Computed values

cubic metallic rhodium (space group Fm-3m, #225), Cu impurity on the (111) surface, unreconstructed vicinal (332), close-packed B-type steps (triangular microfacet), terrace width 12.3 Å, one Cu per 8.0 Å of step length, Cu adatom at an hcp terrace site
functional: GGA-PBEsol
remark: not checked against measurements; on a coarse k-mesh
energy above its best site as an adatom on the terrace: 0.02 eV

amorphous In-Zn oxide (In:Zn = 5:1), Zn atom (neighbours O at 1.90, 1.97, 2.00 and 2.11 Å; nearest metal In at 3.00 Å), defect-free, quenched sample 6
functional: HSE06 ΔSCF on r2SCAN geometries
remark: not checked against measurements; a learned potential made the glass
core-level Zn 2p binding-energy shift (relative to its element's mean in the defect-free film): -0.12 eV

gallium monoarsenide, Ga-site Cu neighboring Ga on the As site, ground-state structure at each charge state q
functional: HSE
remark: the spin is unsure; it may have changed its form
change in formation energy at -2% biaxial strain in the (001) plane in the most favourable orientation (charge 0): -83 meV

dissociation of adsorbed CH3CCHC(CH3)O into CH3CCHCCH3* and O* on Al-terminated NiAl(100)
functional: r2SCAN+rVV10//rev-vdW-DF2
remark: not checked against measurements
reaction energy (each species adsorbed separately): -1.32 eV

HfZrO4 (space group Pc), Rh on Hf's site, net spin 0 μB at charge -1 and 1 μB at charge -2
functional: HSE
mass-weighted displacement ΔQ between the charge states (-1/-2): 3.07 amu^½ Å
largest displacement of an atom between the charge states (-1/-2): 0.36 Å

polar orthorhombic (Pca21) HfO2 with Sn on 6.25% of the cation sites, clamped to the polar phase's (001) plane at -2% biaxial strain, in its own lowest orientation, one quasi-random Hf30Sn2O64 cell
functional: HSE06 on r2SCAN+rVV10 geometries
remark: not checked against measurements
energy relative to the polar Pca21 film: -33.6 meV per formula unit

a-InGaZnO (In:Ga:Zn = 3:2:1), O atom (neighbours Ga at 1.86 Å (which has 4 O), Ga at 1.88 Å (4 O), In at 2.07 Å (5 O)), pristine, quenched model 2, 1 eV broadening, energies calibrated against the measured ZnO peak
functional: r2SCAN with half a core hole
remark: such values missed their lab check; a learned potential made the glass
onset of the O K-edge absorption (where the cross-section reaches 0.25 Mb): 532.74 eV
centroid of the O K-edge absorption (over 528 to 548 eV): 539.03 eV
peak energy of the O K-edge absorption (1st of 3 peaks): 537.1 eV
peak energy of the O K-edge absorption (2nd of 3 peaks): 539.0 eV
peak energy of the O K-edge absorption (3rd of 3 peaks): 545.9 eV

β-Si3N4(0001) terminated with 6.0 NH2 and 6.0 NH groups per nm², reaction N-SiH2Cl* + N → N-SiHCl* + NH (hydrogen abstraction by a radical; following N-H* + SiH2Cl2 → N-SiH2Cl* + HCl; the grafted Si is bonded to one NH of the surface), 1.50 nm² supercell
functional: transition-state theory on rev-vdW-DF2//r2SCAN+rVV10
remark: not checked against measurements
log10 of the rate of crossing the barrier in s⁻¹ (from the gas at 1 Torr, per free site, 100 °C): 3.9
log10 of the rate of crossing the barrier in s⁻¹ (from the gas at 1 Torr, per free site, 200 °C): 4.1
log10 of the rate of crossing the barrier in s⁻¹ (from the gas at 1 Torr, per free site, 300 °C): 4.2
log10 of the rate of crossing the barrier in s⁻¹ (from the gas at 1 Torr, per free site, 400 °C): 4.4
log10 of the rate constant of crossing the barrier in s⁻¹ (from the adsorbed state, 100 °C): 10.0

α-Al2O3 (space group R-3c), Ca on Al's site next to F on O's site, charge +1, spin 1/2, about C1 symmetry, nucleus: Al with 6 O at 1.85 to 1.97 Å, 1.87 Å from the atom with the most spin
functional: HSE
remark: the isotropic part lacks core polarization
isotropic ²⁷Al hyperfine coupling a: -11.8 MHz
axial ²⁷Al hyperfine coupling b (A∥ = a + 2b): 0.76 MHz

hydroxylated α-cristobalite SiO2(101) with 4.9 single silanols per nm², reaction O-InEt2* + O3 → O-InEt(OOOEt)* (oxidant's insertion; following O-H* + InEt3 → O-InEt2* + C2H6; the grafted In is bonded to one O and one OH of the surface), 1.63 nm² surface cell
functional: r2SCAN+rVV10
remark: an electron probably moves on adsorption; its electronic state is in doubt; the surface has already gained unpaired spins
zero-point correction to the activation barrier (from the adsorbed state): 0.00 eV

amorphous ZrO2 on amorphous Al2O3, O atom (bonded to 3 Zr at 2.12 to 2.25 Å; 2.8 Å from the defect's centre; 4.2 Å into the amorphous ZrO2 from the interface) at an O vacancy (charge 0; 5.5 Å into the amorphous ZrO2 from the interface) in a stack
functional: PBEsol ΔSCF on HSE06 geometries
remark: atoms' shifts narrowly missed their lab check; one small model of the interface
core-level O 1s binding-energy shift (relative to the mean line inside the amorphous ZrO2 without the defect): -0.27 eV
initial-state part of the O 1s shift (relative to the mean line inside the amorphous ZrO2 without the defect): -0.11 eV
final-state (screening) part of the O 1s shift (relative to the mean line inside the amorphous ZrO2 without the defect): -0.16 eV

a-GaZnO (Ga:Zn = 1:1), O atom (neighbours Ga at 1.75 Å (which has 3 O), Zn at 1.89 Å (4 O), Zn at 1.91 Å (4 O); 3.47 Å from the defect) at an O vacancy (charge +2; the missing O was bonded to 2 Ga and 1 Zn; nearest metals Zn at 2.0 Å, Ga at 2.2 Å, Ga at 2.9 Å, Zn at 3.3 Å and Ga at 3.5 Å)
functional: r²SCAN
remark: such values missed their lab check; a learned potential made the glass; the sign means little, as η is near 1
quadrupole coupling C_Q of ¹⁷O: -5.26 MHz
field-gradient asymmetry η: 0.99

3C-SiC (space group F-43m), Mo on Si's site, charge +2
functional: PBEsol (partly with r2SCAN force constants) + T-matrix
remark: not checked against measurements; the defect's scattering is probably a little low; a charged defect's resonance can depend on the cell's size; from a small supercell, whose images affect the defect strongly
lowest resonant phonon-scattering frequency (sharp or broad, from the scattering phase shifts): 5.4 THz

tetragonal Al3 Ru2 (space group I4/mmm, #139), Ti diffusion by exchange with a vacancy, substituting for Ru, as a complex with a vacant Ru site
functional: r²SCAN
remark: this method missed its lab check; a structure wasn't relaxed in its final electronic state; an upper bound
activation energy of diffusion at a fixed vacancy concentration: 3.11 eV

a-GaZnO (Ga:Zn = 2:1), O atom (bonded to 3 Ga; 2.96 Å from the defect) at interstitial H (charge -1; as a hydroxyl; nearest metals Ga at 2.4 Å, Zn at 2.5 Å, Zn at 2.7 Å, Ga at 3.2 Å and Ga at 3.2 Å)
functional: r²SCAN
remark: not checked against measurements; a learned potential made the glass; metals trap two of the electrons; without the cell's charged background, about 0.2 eV higher per unit of positive charge; with the core hole its sign may differ
initial-state O 1s binding-energy shift (relative to its element's mean in the defect-free film): 0.30 eV
initial-state O 1s binding-energy shift (relative to the same atom without the defect): -0.42 eV

aluminium nitride, Al-site B neighboring Al-site Li, spin-1 center in the 0 charge state, symmetry close to C1
functional: r2SCAN on HSE06 geometries
net spin on all the Al atoms: 0.00 electrons
net spin on all the B atoms: -0.02 electrons
net spin on all the Li atoms: 0.05 electrons
net spin on all the N atoms: 1.96 electrons

gaseous CuHF, name: fluorohydridocopper
functional: binary-encounter-Bethe (BEB) theory on G0W0 levels//ωB97X-D3(BJ)
remark: not checked against measurements
total electron-impact ionization cross section at 15 eV: 0.349 Å²
total electron-impact ionization cross section at 20 eV: 1.32 Å²
total electron-impact ionization cross section at 30 eV: 2.76 Å²
total electron-impact ionization cross section at 50 eV: 4.17 Å²
total electron-impact ionization cross section at 70 eV: 4.73 Å²
total electron-impact ionization cross section at 100 eV: 5.01 Å²

bare (-111) surface of monoclinic ZrO2, surface Zr atom (bonded to 6 O, and to N of the adsorbate; 1.1 Å below the adsorbate-free surface's top heavy atom) beside intact adsorbed NH3, θ = 0.75 nm⁻²
functional: r2SCAN on r2SCAN+rVV10 geometries
Bader charge of Zr (ground state): 2.65 e
Bader charge of Zr (with the core hole, counting its charge): 2.69 e

bare (001) surface of monoclinic HfO2, surface Hf atom (bonded to 6 O, and to Co of the adsorbate; 1.1 Å below the adsorbate-free surface's top heavy atom) beside intact adsorbed CoCp(CO)2, θ = 0.95 nm⁻²
functional: HSE06 ΔSCF on r2SCAN+rVV10 geometries
remark: its lab check passed, but had no case like this; the surface is metastable, as it has a lower form; a bond of the surface opens; less sure, as electrons probably drifted into a level that the hole pulls down; less sure for a transition metal in a compound
core-level Hf 4f7/2 binding-energy shift (relative to the substrate's own line): -0.32 eV

gaseous Al(OiPr)3, name: triisopropoxoaluminium
functional: binary-encounter-Bethe (BEB) theory on G0W0 levels//ωB97X-D3(BJ)
remark: not checked against measurements
electron energy at the peak of the ionization cross section: 76 eV

(111) facet of SrF2, reaction Sr* + 2 F* + CF3COOH(g) → Sr vacancy + SrF(CF3COO)(g) + HF(g) at a top Sr atom (originally bonded to 7 F), 1.29 nm² surface cell
functional: HSE06-D3(BJ)//r2SCAN+rVV10
remark: r2SCAN+rVV10 missed its lab check on which materials etch
overall reaction energy per atom removed: 6.05 eV

reaction NiCp(NO)(g) + 3 SiH2I2(g) → NiSi2(s) + SiI2(g) + 2 C2H2(g) + CO(g) + NH3(g) + 4 HI(g)
functional: CCSD(T) with measured sublimation enthalpies and rev-vdW-DF2's formation energy of the solid
reaction enthalpy at 298 K: 3.99 eV

polar orthorhombic (Pca21) Hf0.5Zr0.5O2 with La on 3.12% of the cation sites and P on 3.12% of the cation sites, stress-free, one quasi-random Hf15Zr15LaPO64 cell, uniform polarization reversal with oxygen crossing the cation planes, through Pbcm
functional: r²SCAN
remark: not checked against measurements
switching barrier: 166.6 meV per formula unit
energy of the reversed state relative to the start, with the dopants left in place: 11.8 meV per formula unit
spontaneous polarization (half the charge switched along c): 74.6 μC/cm²

fluorinated hexagonal (wurtzite) ZnO(10-10) with a surface F density of 11.9 nm⁻², surface Zn atom (bonded to 2 F and O, and to N of the adsorbate; 0.2 Å below the adsorbate-free surface's top heavy atom) beside intact adsorbed aniline, θ = 0.75 nm⁻²
functional: PBEsol ΔSCF on r2SCAN+rVV10 geometries
remark: its lab check passed, but had no case like this; the surface is metastable, as it has a lower form; a bond of the surface opens
core-level Zn 2p3/2 binding-energy shift (relative to the substrate's own line): 0.73 eV

Co_n cluster (n = 3) on Si(100)-(2×1) precovered with one OH + H pair per dimer, all OH on a single side of the dimer row, lowest-energy configuration found, surface reaction allowed
functional: rev-vdW-DF2
remark: the same calculation in r2SCAN+rVV10 missed its lab check; may include a change of the surface itself; an atom lies within the surface; the lowest form lies wholly beneath the top layer; it reacts with the surface, and a lower structure may well be missing
energy per atom relative to the bulk metal: 1.10 eV
binding energy per atom against free atoms (positive if bound): 4.07 eV

CH3NC(CH3)NCH2* → CH3NC(CH3)N* + CH2* step on the Ni/Si-terminated NiSi(010) slab (bulk axes ordered b < a < c)
functional: RPBE//rev-vdW-DF2
activation barrier from the adsorbed reactant: 1.30 eV
energy of the transition state relative to the gas-phase reactant: -1.11 eV

first transition state for oxidising the In-N bond of the cluster In(OH)2(H2O)-NH2 (modelling InN) with H2O2 in water, 3 further explicit waters, etchant at 1 mol/L, multistep oxidation; at this point: In-O forms and H transfer
functional: B3LYP-D4/C-PCM
In-N distance (bond to the leaving group): 2.253 Å
magnitude of the imaginary frequency: 1014 cm-1
In-O distance (forming bond): 2.456 Å
angle between the forming bond and the bond to the leaving group: 83 degrees

hexagonal molybdenum monophosphide (space group P-6m2, #187), Zn diffusion by exchange with a vacancy, P-substitutional, in a pair with V_P, rich limits at Δμi = 0 or zero vacancy formation energy, whichever is reached first, without other compounds
functional: r²SCAN
remark: this method missed its lab check; diffusion in real samples may be far faster
activation energy of diffusion with equilibrium vacancies (Mo-rich): 3.75 eV
activation energy of diffusion with equilibrium vacancies (P-rich): 5.17 eV

gaseous Mo(SiF3)F4
functional: ωB97X-D3(BJ)
dipole moment: 0.63 D

adsorbed SiHF2 on Ir(100)
functional: rev-vdW-DF2
shortest bond from adsorbate Si to surface Ir: 2.36 Å
F-Si bond length within the adsorbate: 1.61 Å
Si-H bond length within the adsorbate: 1.49 Å

Pca2₁ ZrO2 with Mg on 3.12% and Mo on 3.12% of the cation sites, no applied stress, one quasirandom Zr30MgMoO64 supercell, lowest-energy route found for polarity inversion of 32 f.u., path unconstrained
functional: r2SCAN+rVV10
remark: not checked against measurements
switching barrier: 21.3 meV per formula unit

W on Ga's site with added H near the interface of amorphous Al2O3 on β-Ga2O3(-201), 7.0 Å inside β-phase Ga2O3 from interface #1
functional: HSE
remark: one site in one model; the passivant doesn't stay bonded at the defect; its depth differs with its charge
net spin moment (charge state +1): 3 μB
largest Hirshfeld spin of one atom, on W (charge state +1): 2.36 μB